Calculated properties

r²SCAN+rVV10 gives the Ca3CdSe4(3 1 0) surface (Pm-3m) a γ_surf of 0.7 J/m2.
r²SCAN+U+rVV10 gives the CsCu5O3(11-26) surface (R-3m) (remark: may be polar) a γ_surf of 0.8 J/m2.
r²SCAN predicts that the TiGaSb(0 0 1) surface (P4/nmm) has a γ_surf of 0.5 J/m2.
r²SCAN predicts that the Zn3Ga2N4(10-12) surface (P6_3/mmc) (remark: may be polar) has a γ_surf of 1.7 J/m2.
r²SCAN gives the (11-20) surface of HfSe (P-6m2) a γ_surf of 1.6 J/m2.
r²SCAN+rVV10 gives the Cs2Cu3Au3S4(0 0 1) surface (P-1) (another cut of the same face) (remark: may be polar) a γ_surf of 0.6 J/m2.
r²SCAN+rVV10 gives the (101) surface of Mg3In2Sn3As8 (P-42m) a γ_surf of 0.7 J/m2.
r²SCAN gives the TiV47Ga15BC16(1 0 -1) surface (P1) a γ_surf of 2.3 J/m2.